Simulation summary

1. Ge-I, manganese at a substitutional site (Mn_Ge), charge state 0, 3 unpaired spins, defect concentration 1e20 cm⁻³: PBEsol (partly with r2SCAN force constants) + T-matrix and Boltzmann transport (remark: the same calculation in r2SCAN missed its lab check; leaves out scattering by the defect's spin or reorientation; from a small supercell, whose images affect the defect strongly; the host's gap nearly or wholly closes in this functional) ⟨τph-def⁻¹⟩ at 0.5 THz (IFC perturbation only) 0.43 ns⁻¹, ⟨τph-def⁻¹⟩ at 1 THz (IFC perturbation only) 16 ns⁻¹, ⟨τph-def⁻¹⟩ at 1.5 THz (IFC perturbation only) 140 ns⁻¹, ⟨τph-def⁻¹⟩ at 2 THz (IFC perturbation only) 93 ns⁻¹, ⟨τph-def⁻¹⟩ at 3 THz (IFC perturbation only) 72 ns⁻¹, ⟨τph-def⁻¹⟩ at 4 THz (IFC perturbation only) 12 ns⁻¹
2. amorphous In-Ga oxide (In:Ga = 1:5), Ga atom (neighbours O at 1.81, 1.89 and 1.89 Å; H at 1.59 Å; nearest metal Ga at 3.12 Å; 1.59 Å from the defect) at an O vacancy holding one H (charge +1; as H on metal; the missing O was bonded to 3 Ga; nearest metals Ga at 1.8 Å, Ga at 1.9 Å, Ga at 2.2 Å, Ga at 3.6 Å and Ga at 3.8 Å): LAK on r2SCAN geometries (remark: such values missed their lab check; a learned potential made the glass) ⁷¹Ga C_Q -14.9 MHz, η (EFG) 0.22
3. NH2- and H-passivated Si(100)-2×1 with one of each per dimer, lined up on opposite sides of the dimer row, reaction N-H* + SiH2(NEt2)2 → N-SiH2(NEt2)* + HNEt2 (first ligand exchange), in-plane supercell area of 1.18 nm²: r2SCAN+rVV10 (remark: its k-points omit Γ, so the gap may be too wide) slab HOMO energy vs. vacuum before reaction -4.53 eV, position of the initial slab's lowest empty electronic state relative to E_vac -3.01 eV, top of the slab's occupied states referenced to vacuum after the step once any gaseous product has left -4.70 eV, vacuum-referenced LUMO level of the slab after the step and desorption of any gaseous product -3.15 eV
4. Ni2Si (Pnma), Sn on Ni's site, the lowest of the inequivalent sites, rich limits set by the pure elements or spontaneous vacancies, ignoring other compounds: RPBE on r2SCAN geometries (remark: not checked against measurements) dissolution energy of Sn from bulk Sn (Ni-rich) 3.35 eV, dissolution energy of Sn from bulk Sn (Si-rich) 2.58 eV
5. anatase TiO2 with 1 Pb for Ti and 2 F for O in 16 formula units, lowest arrangement found, stress-free, space group P-4m2, the ideal anatase cell's axes a ≤ b: DFT-LDA (remark: not checked against measurements) unit cell parameter a 3.746 angstrom, b-axis length 3.746 angstrom, unit-cell dimension c 9.968 angstrom, formula-unit volume 34.97 Å^3
6. amorphous-phase Ta3N5, reaction Ta-N + H2S → Ta-SH + H-N of one molecule with one Ta-N bond, one representative scissile bond (2.09 Å), attacked Ta centre bound to 5 N, leaving-group N bound to 4 Ta at 97°, 99° and 148° to the scissile bond: r2SCAN on r2SCAN+rVV10 geometries (remark: not checked against measurements; a learned potential made the glass; other bonds change too; the search is unsure in glasses with a metal) E(pre-reaction complex) − E(empty glass) − E(free molecule) 2.04 eV
7. bare anatase TiO2(101), ordered monolayer of the thiol C7H8S (R-SH → RS* + H*, R = benzyl, H* on a surface anion), 5.17 molecules per nm², 2 per cell: r2SCAN+rVV10 on rev-vdW-DF2 geometries (remark: this kind of calculation missed its lab check; such changes were mostly too negative; protons moved, so the layer isn't quite the equation's product) Φ_coated − Φ_uncoated (step in E_vac at zero band bending) -1.18 eV
8. amorphous 3:2:1 indium-gallium-zinc oxide, Ga atom (bonded to 5 O at 1.87 to 2.01 Å), no defects, quench #5: HSE06 on r2SCAN geometries (remark: such values missed their lab check; a learned potential made the glass) ⁷¹Ga C_Q -11.6 MHz
9. amorphous HfO2 with 6.7 OH per nm², band of the Hf-Cl stretch of Cl bonded to Hf (mixed with the antisymmetric Hf-O stretch of OH bonded to two Hf; one mode per cell) at the reacting site after the step O-H* + HfCl4 → O-HfCl3* + HCl, 1.2 nm² cell: rev-vdW-DF2 (remark: such values missed their lab check in r2SCAN+rVV10; one small patch, and a learned potential made the glass; the product may have lower forms; less sure, as it couples to atoms that were held) vibrational frequency in the harmonic approximation 362 cm⁻¹
10. β-Ga2O3, substitutional lithium impurity at the gallium site next to an interstitial lithium atom (Li_Ga–Li_i), net charge 0, electron spin 1/2, host Ga site with 4 bonds to O averaging 1.84 Å, symmetry close to C1: PBEsol on HSE06 geometries (remark: a lower, rearranged state exists) total spin population on the Ga atoms -0.01 electrons, total spin population on the Li atoms 0.00 electrons, total spin population on the O atoms 1.02 electrons
11. bare (0001)-oriented cobalt surface, surface Co atom (bonded to 9 Co, and to Cl of the adsorbate; 0.1 Å above the adsorbate-free surface's top heavy atom; one of 10 alike) beside reacted GeCl4 (split into Ge (on Co) and 4 × Cl (on Co)), 1.19 nm⁻² coverage: RPBE ΔSCF on r2SCAN+rVV10 geometries (remark: its lab check passed, but had no case like this; its calibration, in a metal, may not carry over; other products may be lower; about the mean of a spin-split line) Co 2p3/2 BE (vs. EF, one-point calibration to experiment) 778.13 eV
12. Cl replacing Si at the Σ9 (221) symmetric tilt grain boundary about [1-10] in fluorite-type CoSi2, solute on the roomiest Si site, 1.27 nm² of boundary per solute atom: r2SCAN meta-GGA (remark: not checked against measurements) energy of the segregated solute minus that of the solute on a substitutional site in bulk CoSi2 -0.48 eV
13. the Si vacancy on Si-terminated C11b MoSi2(112), top atoms shifted to the lowest form found in the cut's own cell: RPBE + transition-state theory with r2SCAN vibrations (remark: the same calculation in r2SCAN missed its lab check on pure metals' adatoms; may depend on the cell's size; this form of the face wouldn't be stable in equilibrium) log10 D of the defect itself, not weighted by its concentration, in cm²/s at 300 °C along [11-1] -9.6
14. rock salt AlN with Be on 25% of the cation sites and Zr on 25% of the cation sites, stress-free, one quasi-random Al24Be12Zr12N48 cell: r2SCAN+rVV10 average Bader charge per Al atom 2.52 e, average Bader charge per Zr atom 2.37 e, average Bader charge per Be atom 1.73 e, average Bader charge per N atom -2.29 e
15. the reaction Ru(C6H6)(chd)* + O* → Ru(chd)* + cyclo[CH(O)CHCHCHCHCH]* on Ru(10-11), chd: 1,3-cyclohexadiene: RPBE//rev-vdW-DF2 (remark: only an estimate, as no saddle converged) activation energy relative to the separately adsorbed reactants 1.15 eV
16. amorphous-phase Si4O5N2, reaction Si-N + HBr → Si-Br + H-N of one molecule with one Si-N bond, reacted structure, one 1.73 Å bond chosen as representative, attacked Si (3 O, 1 N), leaving N (3 Si, at 111° and 117° to the bond): r2SCAN+rVV10 (remark: a learned potential made the glass; the attacked bond doesn't fully break) Si–N distance (attacked atom to leaving atom) 2.05 angstrom, Si···Br separation of the attacked centre and the guest molecule's Br 2.42 angstrom, distance of the transferred hydrogen atom from the molecule's bromine atom 2.42 angstrom, distance d(N–H) between the leaving and transferred atoms 1.03 angstrom
17. Be/Zr co-doped rocksalt GaN with 8.33% Be and 8.33% Zr on the cation sites, 0 GPa, Ga40Be4Zr4N48 quasirandom supercell, single configuration: r2SCAN meta-GGA (remark: the same calculation in r2SCAN+rVV10 missed its lab check) ΔE relative to wurtzite 750.2 meV per formula unit
18. HfZrO4 (Pc), substitutional aluminum impurity at the zirconium site next to an interstitial hydrogen atom (Al_Zr–H_i), polar orthorhombic phase, Hf and Zr in alternate (001) planes, charge -1, spin 1/2, about C1 symmetry, nucleus: Zr with 7 O at 2.06 to 2.28 Å, 3.47 Å from the atom with the most spin: HSE06 hybrid DFT (remark: hardly checked against measurements for such a metal; this charge is never the stable one; the orbital term is left out, and may be large; the isotropic part lacks core polarization) anisotropic component (A∥ − A_iso)/2 of the ⁹¹Zr hyperfine tensor -1.79 MHz
19. Ni atom dissolved interstitially in amorphous Y2Si2O7, net charge 0, mean of per-cell minimum-energy sites: DD-PBE0 on r2SCAN geometries (remark: not checked against measurements; a learned potential made the glass; the glass settled further in some cells) solution energy referenced to the isolated Ni atom -1.36 eV
20. amorphous InGaZnO4 generated with a cooling rate of 270 K/ps, O atom (neighbours Zn at 1.91 Å (which has 4 O), In at 2.11 Å (5 O), In at 2.15 Å (3 O); 3.48 Å from the defect) at an O vacancy with one H 4.0 Å away (charge -1; as H on metal; the missing O was bonded to 2 In and 1 Ga; the metals nearest to the vacant site are Zn at 1.7 Å, In at 2.0 Å, In at 2.5 Å, Zn at 3.0 Å and Ga at 3.5 Å): HSE06 on r2SCAN geometries (remark: such values missed their lab check; a learned potential made the glass; it may ionize in a larger cell; metals trap two of the electrons, and in HSE06 such forms are almost never as stable as charge +1) oxygen-17 quadrupolar coupling C_Q 5.39 MHz, η (EFG) 0.44
21. isolated slab of 8 cation layers cleaved from bulk Fm-3m fluorite CeO2 parallel to (110), with 2 adsorbed NH3 per face in a 42 Å² surface unit cell: PBEsol on r2SCAN+rVV10 geometries (remark: not checked against measurements; sensitive to the arrangement of H) absolute difference in E_vac between the top and bottom surfaces 0.01 eV
22. SiO2 on Si3N4, N atom (bonded to 2 Si at 1.62 to 1.65 Å with an angle of 135°; 3.4 Å from the defect's centre; 2.6 Å into the amorphous Si3N4 from the interface) at a Si dangling bond (backed by two N and one O) with As in place of the Si (charge -1; spin moment 1 μB; 0.1 Å into the amorphous Si3N4 from the interface) in a stack: HSE06 ΔSCF (remark: atoms' shifts narrowly missed their lab check; one small model of the interface; the mean of any spin-split line) EB(N 1s, with defect) − EB(N 1s, same atom without defect) -2.52 eV
23. zinc blende SiGe, substitutional palladium impurity at the silicon site (Pd_Si), an ordered alloy, charge -1, spin 1/2, about C1 symmetry, nucleus: Ge with 3 Si at 2.36 to 2.40 Å and 1 Pd at 2.39 Å, 2.39 Å from the atom with the most spin: r2SCAN on HSE06 geometries (remark: not the lowest state that a search found; the ground state is unsure; sensitive to the k-mesh; rough, as it's sensitive to the k-mesh; the isotropic part lacks core polarization) isotropic ⁷³Ge hyperfine constant -24.9 MHz, ⁷³Ge dipolar hyperfine constant T (A∥ = a_iso + 2T) -4.36 MHz
24. diffusion of the pair of substitutional Cu and a vacancy on Si sites along the (114)[1-10] symmetric tilt grain boundary in C11b WSi2: DFT (PBEsol) (remark: not checked against measurements) Em along [1-10] 1.44 eV, Em along [22-1] 3.47 eV